Simulation summary

| Compound | Space group | Method | Result |
|---|---|---|---|
| LaAlO3 (lanthanum aluminate) | C2/c, monoclinic | an optimally tuned hybrid (PBE-based, with a spin-orbit correction) | calculated excess of the least direct gap over the band gap, by the optimally tuned hybrid 0.03 eV |
| rhombohedral K2Sn2O3 | R-3m, rhombohedral | an optimally tuned hybrid (PBE-based, with a spin-orbit correction) | calculated excess of the least direct gap over the band gap, by the optimally tuned hybrid 0.00 eV |
| LiBC2O6 | C2, monoclinic | an optimally tuned hybrid (PBE-based) | calculated excess of the least direct gap over the band gap, by the optimally tuned hybrid 0.34 eV; tuned share of exact exchange at short range 38.0 %; spread of the Wannier function that it's tuned on 1.22 Å² |
| chalcopyrite copper gallium diselenide | I-42d, tetragonal | an optimally tuned hybrid (PBE-based, with a spin-orbit correction) | calculated excess of the least direct gap over the band gap, by the optimally tuned hybrid 0.00 eV |
| RbPO3 (rubidium metaphosphate) | Immm, orthorhombic | an optimally tuned hybrid (PBE-based, with a spin-orbit correction) | calculated excess of the least direct gap over the band gap, by the optimally tuned hybrid 0.00 eV |
| CaF2 | I41/amd | an optimally tuned hybrid (PBE-based) | calculated excess of the least direct gap over the band gap, by the optimally tuned hybrid 0.10 eV; tuned share of exact exchange at short range 46.6 %; spread of the Wannier function that it's tuned on 0.63 Å² |